First-principles data

| Compound | Space group | Method | K0 [GPa] |
|---|---|---|---|
| CaNi4In | F-43m | r²SCAN | 128 |
| La2MgSnO6 | P21/c | r²SCAN | 148 |